First-principles data

## CH2C(OH)CHCO/Ru(0001) adsorption system
r²SCAN+rVV10//rev-vdW-DF2 results
remark: the same calculation in rev-vdW-DF2 missed its lab check
Ead (negative = bound): -4.00 eV
formation energy (gas-phase references: CH4, H2O, H2): 3.82 eV

## α-Ga2O3 in R-3c, F on O's site, charge +1, no free-carrier scattering, averaged over directions
HSE06 (partly with r²SCAN force constants) + T-matrix and Boltzmann transport results
remark: the same calculation in r2SCAN missed its lab check on dopants that give free carriers; the defect's scattering is probably a little low
κ_lat(300 K) at a defect concentration of 1×10¹⁷ cm⁻³: 14.7 W/m·K
phonon thermal conductivity at 300 K and a defect density of 1 × 10¹⁸ cm⁻³: 14.7 W/m·K
κL at 300 K with 1 × 10¹⁹ defects/cm³: 14.6 W/m·K
300 K lattice thermal conductivity at a defect density of 1E20 cm-3: 14.2 W/m·K
κph (T = 300 K, n_def = 1 × 10²¹ cm⁻³): 11.7 W/m·K